{"compound": "orthorhombic Si1 Y3", "space_group": "#62", "system": "(010) surface plane, 13.6 Å thick film", "method": "SevenNet-l3i5 (machine-learned potential)", "surface energy σ [J/m2]": 0.69}
{"compound": "monoclinic Ge2 Si1 Sn2", "space_group": "#12", "method": "DFT-PBEsol", "atomic volume [Å³/atom]": 21.7}
{"compound": "orthorhombic Al3 Ge4 Mo4 Si1", "space_group": "#44", "method": "r²SCAN+rVV10", "formation energy [eV atom⁻¹]": -0.23}
{"compound": "triclinic Al1 Au1 Br3 Cl1", "space_group": "#1", "method": "DFT (LDA)", "hole effective mass m_h* harmonically averaged over directions [m₀]": 1.075}
{"compound": "trigonal Hf1 Mo2 O8", "space_group": "#164", "system": "sheet, number of layers: 1", "method": "DFT-HSE06", "ionization energy [eV]": 10.00}
{"compound": "triclinic Br3 Cu1 Fe1 I1", "space_group": "#1", "system": "sulfur substituting for bromine (S_Br) (site 2 of 3), 1-in-12 replacement", "method": "DFT-PBEsol", "substitution energy E_sub [eV]": 1.23}
{"compound": "FrBrCl3", "space_group": "P1", "system": "neutral Br-on-Cl antisite (site 4 of 6), 30-atom cell, from the pure elements", "method": "DFT-r2SCAN", "formation energy [eV]": -0.10}
{"compound": "orthorhombic Al8 Ir2 V1", "space_group": "#71", "method": "MACE-MPA-0 (machine-learned potential)", "atomic volume [Å³/atom]": 14.9}
{"compound": "orthorhombic In1 Pd3", "space_group": "#59", "system": "(100) surface plane, 6.9 Å thick film", "method": "DFT-r2SCAN", "WF [eV]": 4.71}
{"compound": "tetragonal Ba1 Pd2 Sn2", "space_group": "#129", "system": "(100) surface plane, 4.7 Å thick film", "method": "PET-MAD-S 1.6 (machine-learned potential)", "surface energy σ [J/m2]": 0.73}
{"compound": "monoclinic In1 S3 Sc1", "space_group": "#11", "system": "sheet, number of layers: 1", "method": "rVV10", "ionization energy [eV]": 6.58}
{"compound": "Gd2S3-type Y2O3", "space_group": "#62", "system": "(001) surface plane, 12.8 Å thick film", "method": "DFT-r2SCAN", "ionization energy [eV]": 4.23}
{"compound": "TlAsTe2", "space_group": "R3m", "system": "(11-20) surface, 10.4 Å film", "method": "DFT-HSE06", "surface energy σ [J/m2]": 0.13}
{"compound": "tetragonal Ge2 N4 Sn1", "space_group": "#122", "system": "neutral tin antisite on the germanium site (Sn_Ge), 28-atom supercell, referenced to the pure elements", "method": "DFT-HSE06", "formation energy [eV]": 1.07}
{"compound": "zircon-type LuVO4", "space_group": "I41/amd", "system": "Pb substituting for Lu, 1 in 6", "method": "DFT-PBEsol", "substitution energy E_sub [eV]": 7.95}
{"compound": "V5Au", "space_group": "Cmmm", "system": "Pd substituting for Au, 1 in 4", "method": "PET-OMat-S (machine-learned potential)", "substitution energy E_sub [eV]": -0.31}